| compound | system | theory | remark | Al 2p3/2 chemical shift referenced to the substrate's own Al 2p3/2 line [eV] | initial-state Al 2p3/2 chemical shift referenced to the substrate signal [eV] | Al 2p3/2 final-state shift vs. the substrate line [eV] |
|---|---|---|---|---|---|---|
| hydroxylated alpha-phase Al₂O₃ (0001) with 15.3 × 10¹⁴ bridging OH groups per cm² | surface Al atom (bonded to 5 O; 1.4 Å below the adsorbate-free surface's top heavy atom) beside intact adsorbed AlMe, at a coverage of 0.73/nm² | r²SCAN ΔSCF on r²SCAN+rVV10 geometries | its lab check passed, but had no case like this; at best metastable, as a reacted form is lower; a bond of the surface opens | 0.42 | 0.29 | 0.13 |